LaMnTiPb2 (I-4m2) by MACE-MPA-0 (machine-learned potential) (remark: not the ground state) => lowest optical phonon frequency at Γ (imaginary shown as negative) 37.21 1/cm
In2Si5 (R-3m) by PET-OMat-S (machine-learned potential) => lowest optical phonon frequency at Γ (imaginary shown as negative) 31.86 1/cm
NaNi2In2 (C2/m) by HSE06 hybrid DFT => lowest optical phonon frequency at Γ (imaginary shown as negative) 96.41 1/cm
Mg2TaS3 (P-3m1) by DFT (PBEsol) => lowest optical phonon frequency at Γ (imaginary shown as negative) 110.8 1/cm
Rb2Ag2TiSe4 (C222) by PET-MAD-S 1.6 (machine-learned potential) => lowest optical phonon frequency at Γ (imaginary shown as negative) 28.15 1/cm
TaW2Ti4V2 (C2/m) by MACE-MPA-0 (machine-learned potential) => lowest optical phonon frequency at Γ (imaginary shown as negative) 93.61 1/cm
SrTiH4 (R-3m) by DFT (PBEsol) => lowest optical phonon frequency at Γ (imaginary shown as negative) 125.4 1/cm
Rb3SbSeTe3 (R3m) by DFT (PBEsol) => lowest optical phonon frequency at Γ (imaginary shown as negative) 27.63 1/cm
Ru5Ni2Ge4 (P3m1) by MACE-MPA-0 (machine-learned potential) => lowest optical phonon frequency at Γ (imaginary shown as negative) 46.17 1/cm
Sn2Ge3Se2Te3 (C2/m) by PET-OMAD-S (machine-learned potential) => lowest optical phonon frequency at Γ (imaginary shown as negative) -68.00 1/cm
Mg5Ni6Al (Immm) by DFT (PBEsol) => lowest optical phonon frequency at Γ (imaginary shown as negative) 68.13 1/cm
Zr3PtNiAgAl3 (P-6) by DFT (PBEsol) => lowest optical phonon frequency at Γ (imaginary shown as negative) 101.3 1/cm
Ba3Cu2P4 (C2/m) by PET-OMat-S (machine-learned potential) => lowest optical phonon frequency at Γ (imaginary shown as negative) 74.11 1/cm
Cs4CuAuAs2 (C2/m) by PET-OMAD-S (machine-learned potential) => lowest optical phonon frequency at Γ (imaginary shown as negative) 34.17 1/cm
Ru3Ag2Co2 (C2/m) by MACE-MPA-0 (machine-learned potential) => lowest optical phonon frequency at Γ (imaginary shown as negative) 84.55 1/cm
SnGe5C2 (Pmm2) by PET-OMat-S (machine-learned potential) => lowest optical phonon frequency at Γ (imaginary shown as negative) 82.30 1/cm